First-principles data

Ir₃Si in I4/mcm, no. 140, (1 0 1) facet, 6.6 Å thin film
functional: DFT-r2SCAN
WF: 5.09 eV

Al₃Mn₄Ta in P4/mmm, no. 123, (1 1 0) facet, 4.2 Å thin film
functional: HISS
largest local magnetic moment (spin contribution): 4.255 μ_B